* hexagonal IrAu (P6̄m2): PBE DOS within ~0.2 eV of E_F 1.494 states/eV per atom, avg. Fermi velocity v_F 2.996 10⁵ m/s, largest local spin magnetic moment μ_spin 0.001 μ_B, spin polarisation in the vicinity of the Fermi level -11.64 %
* hexagonal Be (P6₃/mmc): PBEsol DOS within ~0.2 eV of E_F 0.059 states/eV per atom, directionally averaged bare plasma frequency 5.671 eV, ω_p (basal plane) 6.059 eV, Drude ħω_p (c-axis component) 4.801 eV, orientationally averaged ρλ figure of merit 19.28 10⁻¹⁶ Ω m², in-plane ρ_0 × λ (⊥ c) 17.30 10⁻¹⁶ Ω m²
* cubic AuGa₂ (Fm3̄m): PBEsol DOS within ~0.2 eV of E_F 0.308 states/eV per atom, avg. Fermi velocity v_F 11.17 10⁵ m/s, Voigt–Reuss–Hill shear modulus 18.73 GPa, Young's modulus (Voigt–Reuss–Hill average) 52.41 GPa, elastic stiffness constant C11 102.0 GPa, elastic stiffness constant C12 79.03 GPa
* CaCu5-type YCu5 (P6/mmm): PBEsol DOS within ~0.2 eV of E_F 0.555 states/eV per atom, directionally averaged bare plasma frequency 5.787 eV, ω_p (basal plane) 4.680 eV, Drude ħω_p (c-axis component) 7.527 eV, orientationally averaged ρλ figure of merit 9.740 10⁻¹⁶ Ω m², in-plane ρ_0 × λ (⊥ c) 13.49 10⁻¹⁶ Ω m²